Computed values

## La2TaSbO8 (space group Cm)
PBEsol results
remark: doubtful
reciprocal of the direction-averaged inverse hole effective mass: 2.549 m0

## YSc4N5 (space group R-3m)
r2SCAN results
reciprocal of the direction-averaged inverse hole effective mass: 0.355 m0